| Compound | System | Theory | B–Cl distance (bond formed in the reaction) [angstrom] | Boron-chlorine bond order from Mayer analysis for the bond that the reaction forms |
|---|---|---|---|---|
| association complex formed by HfH3Cl and BH3 in the gas phase before they exchange ligands to yield HfH4 and BH2Cl | in the singlet electronic state | ωB97X-D3(BJ) | 4.00 | 0.00 |